First-principles data

## Ag₈Al₂Sn (space group C2/m)
DFT (r2SCAN) results
average interband dielectric loss factor ε″ over the 800–2500 nm band: 31

## Co₂Pt₃Cu (space group P4/mmm)
DFT (r2SCAN) results
average interband dielectric loss factor ε″ over the 800–2500 nm band: 43

## YRh₃P₂ (space group C2/m)
DFT (r2SCAN) results
average interband dielectric loss factor ε″ over the 800–2500 nm band: 29

## PtAgZn₂ (space group P4/mmm)
DFT (r2SCAN) results
average interband dielectric loss factor ε″ over the 800–2500 nm band: 22

## ScMgAl₂ (space group Cmcm)
DFT (r2SCAN) results
average interband dielectric loss factor ε″ over the 800–2500 nm band: 33

## RhPt6Cu5 (space group Immm)
DFT (r2SCAN) results
average interband dielectric loss factor ε″ over the 800–2500 nm band: 80

## Sr2Zn3AlGe4 (space group P-4m2)
DFT (r2SCAN) results
average interband dielectric loss factor ε″ over the 800–2500 nm band: 13

## V₂Mo₂Al₃ (space group R3̄m)
DFT (r2SCAN) results
average interband dielectric loss factor ε″ over the 800–2500 nm band: 43

## Ba2Pd3P (space group Pmm2)
DFT (r2SCAN) results
average interband dielectric loss factor ε″ over the 800–2500 nm band: 19

## La₂ScNiIr₂Sn₃ (space group Amm2)
DFT (r2SCAN) results
average interband dielectric loss factor ε″ over the 800–2500 nm band: 30

## Zr₅NiPb₃ (space group P6₃/mcm)
DFT (r2SCAN) results
average interband dielectric loss factor ε″ over the 800–2500 nm band: 29

## La2PdSi (space group Amm2)
DFT (r2SCAN) results
average interband dielectric loss factor ε″ over the 800–2500 nm band: 38

## Y₃MgIn₃Te₈ (space group R3̄m)
r2SCAN+rVV10 results
average interband dielectric loss factor ε″ over the 800–2500 nm band: 4.1

## La₂Pt₃Sb (space group Fmmm)
DFT (r2SCAN) results
average interband dielectric loss factor ε″ over the 800–2500 nm band: 36

## ordered Mg₀.₇₅Zn₀.₂₅Zr₃ (space group P4/mmm)
DFT (r2SCAN) results
average interband dielectric loss factor ε″ over the 800–2500 nm band: 52

## YZrTe₄ (space group P2/m)
r2SCAN+rVV10 results
average interband dielectric loss factor ε″ over the 800–2500 nm band: 8.0

## Ta₂NiRh₂ (space group Cmc2₁)
DFT (r2SCAN) results
average interband dielectric loss factor ε″ over the 800–2500 nm band: 33

## Nb₂Rh₃Ir₃ (space group Pmmm)
DFT (r2SCAN) results
average interband dielectric loss factor ε″ over the 800–2500 nm band: 32

## Ba₂AgAl₃Ge₄ (space group P4̄m2)
DFT (r2SCAN) results
average interband dielectric loss factor ε″ over the 800–2500 nm band: 19

## Hf3Pt12Sn (space group P4/mmm)
DFT (r2SCAN) results
average interband dielectric loss factor ε″ over the 800–2500 nm band: 20

## BaYbZn2Sn2 (space group P-3m1)
DFT (r2SCAN) results
average interband dielectric loss factor ε″ over the 800–2500 nm band: 17

## IrPd₂Pt (space group P4mm)
DFT (r2SCAN) results
average interband dielectric loss factor ε″ over the 800–2500 nm band: 82

## Zr2NiAl2 (space group C2/c)
DFT (r2SCAN) results
average interband dielectric loss factor ε″ over the 800–2500 nm band: 39

## CaLa2Zn (space group P4/mmm)
DFT (r2SCAN) results
average interband dielectric loss factor ε″ over the 800–2500 nm band: 38

## La₃Rh₉Sn₃Si₂ (space group P6̄2m)
DFT (r2SCAN) results
average interband dielectric loss factor ε″ over the 800–2500 nm band: 36

## Ti6InGa (space group P-6m2)
DFT (r2SCAN) results
average interband dielectric loss factor ε″ over the 800–2500 nm band: 49

## Ba₃Pd₂As₄ (space group C2/m)
r2SCAN+rVV10 results
average interband dielectric loss factor ε″ over the 800–2500 nm band: 8.5

## Mg₂Pd₉Ag (space group P4/mmm)
DFT (r2SCAN) results
average interband dielectric loss factor ε″ over the 800–2500 nm band: 41

## Ti5Mn4 (space group P-3m1)
DFT (r2SCAN) results
average interband dielectric loss factor ε″ over the 800–2500 nm band: 41

## RhAuSb₄ (space group P2₁/c)
DFT (r2SCAN) results
average interband dielectric loss factor ε″ over the 800–2500 nm band: 30

## Sr₂CaPd₃Bi₄ (space group P4̄m2)
r2SCAN+rVV10 results
average interband dielectric loss factor ε″ over the 800–2500 nm band: 25

## Sc3Pd4Si4 (space group Immm)
DFT (r2SCAN) results
average interband dielectric loss factor ε″ over the 800–2500 nm band: 20